Computed values

At the rev-vdW-DF2 level, the band of the rock of CH3 bonded to Si (the 3rd highest in wavenumber of 3 such; one mode per cell) at the reacting site after the step O-H* + SiMe3(NMe2) → O-SiMe3* + HNMe2 on α-quartz SiO2(0001) with 9.7 geminal silanols per nm² (in-plane cell area of 1.4 nm²) (remark: not checked against measurements; the product may have lower forms) shows an infrared intensity (per cell, field normal to the surface) of 0.1 km/mol.